Calculations on interstitial Ge in diamond-cubic Ge (Fd-3m) (at the measured lattice, charge +1, spin 1/2, about Cs symmetry, nucleus: Ge with 6 Ge at 2.47 to 2.88 Å, part of the defect, 2.49 Å from the atom with the most spin) with DD-PBE0 on HSE06 geometries (remark: this charge is never the stable one; the isotropic part lacks core polarization) yield an isotropic hyperfine coupling A_iso of the ⁷³Ge nucleus of 1.94 MHz and a ⁷³Ge anisotropic hf coupling A_aniso (A∥ = A_iso + 2A_aniso) of -4.05 MHz.
With DD-PBE0 on HSE06 geometries, we obtain for the P_Ge-V_Si complex in zinc-blende Si₀.₅Ge₀.₅ (an ordered alloy, charge -2, spin 1/2, about Cs symmetry, nucleus: Ge with 3 Si at 2.42 to 2.47 Å, with the most spin, mean of 2 alike) (remark: the isotropic part lacks core polarization) an isotropic hyperfine coupling A_iso of the ⁷³Ge nucleus of -187 MHz and a ⁷³Ge anisotropic hf coupling A_aniso (A∥ = A_iso + 2A_aniso) of -6.99 MHz.
Calculations on V_O in hexagonal germanium dioxide (charge +1, spin 1/2, about C1 symmetry, nucleus: Ge with 3 O at 1.76 to 1.77 Å, with the most spin) with HSE06 (remark: this charge is never the stable one; the isotropic part lacks core polarization) yield an isotropic hyperfine coupling A_iso of the ⁷³Ge nucleus of -626 MHz and a ⁷³Ge anisotropic hf coupling A_aniso (A∥ = A_iso + 2A_aniso) of -22.2 MHz.
Calculations on Ge on Zr's site in monoclinic ZrO2 (P21/c) (charge +1, spin 1/2, about C1 symmetry, nucleus: Ge with 6 O at 1.85 to 2.18 Å, part of the defect, 2.88 Å from the atom with the most spin) with HSE06 (remark: the isotropic part lacks core polarization) yield an isotropic hyperfine coupling A_iso of the ⁷³Ge nucleus of -0.44 MHz and a ⁷³Ge anisotropic hf coupling A_aniso (A∥ = A_iso + 2A_aniso) of -0.09 MHz.
With DD-PBE0 on HSE06 geometries, we obtain for Ge_Si in low quartz (silica) (charge -1, spin 1/2, about C1 symmetry, nucleus: Ge with 4 O at 1.80 to 1.92 Å, part of the defect and with the most spin) (remark: a lower, rearranged state exists; the isotropic part lacks core polarization) an isotropic hyperfine coupling A_iso of the ⁷³Ge nucleus of -781 MHz and a ⁷³Ge anisotropic hf coupling A_aniso (A∥ = A_iso + 2A_aniso) of -13.6 MHz.
With HSE06, we obtain for the Ge_In-N_O complex in cubic indium oxide (charge +3, spin 1/2, on the In site with 6 O at a mean 2.19 Å, about C1 symmetry, nucleus: Ge with 4 O at 1.84 to 1.93 Å and 1 N at 1.87 Å, part of the defect, 1.87 Å from the atom with the most spin) (remark: the isotropic part lacks core polarization) an isotropic hyperfine coupling A_iso of the ⁷³Ge nucleus of 20.9 MHz and a ⁷³Ge anisotropic hf coupling A_aniso (A∥ = A_iso + 2A_aniso) of 0.53 MHz.
With r2SCAN on HSE06 geometries, we obtain for the Ge_Si-Cᵢ complex in diamond cubic silicon (charge -1, spin 1/2, about Cs symmetry, nucleus: Ge with 4 Si at 2.41 to 2.47 Å, part of the defect, 3.97 Å from the atom with the most spin) (remark: the isotropic part lacks core polarization) an isotropic hyperfine coupling A_iso of the ⁷³Ge nucleus of -0.24 MHz and a ⁷³Ge anisotropic hf coupling A_aniso (A∥ = A_iso + 2A_aniso) of 0.04 MHz.
With DD-PBE0 on HSE06 geometries, we obtain for Ge_Hf in ordered Hf₀.₅Zr₀.₅O₂ (Pc) (polar orthorhombic phase, Hf and Zr in alternate (001) planes, charge -1, spin 1/2, about C1 symmetry, nucleus: Ge with 3 O at 1.85 to 1.93 Å, part of the defect and with the most spin) (remark: this charge is never the stable one; the isotropic part lacks core polarization) an isotropic hyperfine coupling A_iso of the ⁷³Ge nucleus of -1111 MHz and a ⁷³Ge anisotropic hf coupling A_aniso (A∥ = A_iso + 2A_aniso) of -13.1 MHz.
Calculations on Ge_N in 2H-aluminum nitride (charge +2, spin 3/2, about C3v symmetry, nucleus: Ge with 4 Al at 2.40 to 2.44 Å, part of the defect and with the most spin) with PBEsol on HSE06 geometries (remark: the isotropic part lacks core polarization) yield an isotropic hyperfine coupling A_iso of the ⁷³Ge nucleus of -7.45 MHz and a ⁷³Ge anisotropic hf coupling A_aniso (A∥ = A_iso + 2A_aniso) of 0.44 MHz.
With PBEsol on HSE06 geometries, we obtain for the Ge_Al-V_Al complex in α-alumina (R3̄c) (charge -1, spin 1/2, about C1 symmetry, nucleus: Ge with 6 O at 1.84 to 1.95 Å, part of the defect, 5.46 Å from the atom with the most spin) (remark: the isotropic part lacks core polarization) an isotropic hyperfine coupling A_iso of the ⁷³Ge nucleus of 0.21 MHz and a ⁷³Ge anisotropic hf coupling A_aniso (A∥ = A_iso + 2A_aniso) of -0.01 MHz.
With DD-PBE0 on HSE06 geometries, we obtain for the Ge_Si-O_N complex in β-silicon nitride (charge 0, spin 1/2, on the N site with 3 Si at a mean 1.73 Å, about Cs symmetry, nucleus: Ge with 3 N at 1.84 to 1.86 Å, part of the defect and with the most spin) (remark: this charge is never the stable one; the isotropic part lacks core polarization) an isotropic hyperfine coupling A_iso of the ⁷³Ge nucleus of -511 MHz and a ⁷³Ge anisotropic hf coupling A_aniso (A∥ = A_iso + 2A_aniso) of -22.5 MHz.